Ga2Al3P3As2 (100) surface [Imm2], thickness t = 4.0 Å
functional: PBE0@PBE
computed direct band gap: 3.425 eV

CsCl-type cobalt aluminide (110) surface, thickness t = 10.0 Å
functional: vdW-DF-cx
mean density of states in a window of roughly ±0.2 eV centred on E_F: 0.592 states/eV per atom

In5P3Sb2 [I-4m2]
functional: r2SCANh
computed direct band gap: 0.696 eV

CuPt-ordered Ga2AsSb (11-20) surface, thickness t = 4.2 Å
functional: optB88-vdW
electron affinity χ: 3.8 eV

4H-tin disulfide [P6_3mc]
functional: DFT-LDA
mean atomic volume: 22 Å³/atom

HfTiSe4 [C2/m], two-dimensional crystal, 3 monolayers
functional: PBE+D3(BJ)
remark: doubtful
mean density of states in a window of roughly ±0.2 eV centred on E_F: 0.172 states/eV per atom

In4CN3 [Pm-3m], neutral nitrogen self-interstitial (N(i)), 32-atom simulation cell
functional: DFT (PBEsol)
remark: doubtful
mean density of states in a window of roughly ±0.4 eV centred on E_F: 0.237 states/eV per atom

tin dioxide (0001) surface [P3_221], thickness t = 8.3 Å
functional: r2SCAN meta-GGA
computed direct band gap: 2.366 eV
expt.: bulk SnO2 (rutile, P42/mnm): band gap = 3.7 eV (0 K)

indium nitride (10-10) surface, thickness t = 6.1 Å
functional: r2SCAN meta-GGA
mean NN distance: 2.070 Å
slab thickness between the outermost nuclei: 4.110 Å
minimum nearest-neighbour distance: 2.047 Å

FeCoB2 [Pmn21]
functional: DFT (PBEsol)
mean atomic volume: 8 Å³/atom

SnSi2Ge3 [P3m1], (11-20) surface, 8.0 Å film, hydrogen-capped
functional: r2SCAN meta-GGA
electron affinity χ: 3.3 eV

Sn3Si2CGe4 [Imm2]
functional: PET-OMAD-S (machine-learned potential)
E_f: 0.2 eV atom⁻¹